ordered Ga<sub>0.5</sub>Al<sub>0.5</sub>Sb in P-4m2, No. 115, potassium replacing aluminum, alloy with an ordered atomic arrangement by r²SCAN+rVV10 => QTAIM charge of the K atom with the defect in the -1 charge state 0.72 e, QTAIM charge of the K atom with the defect in the -2 charge state 0.72 e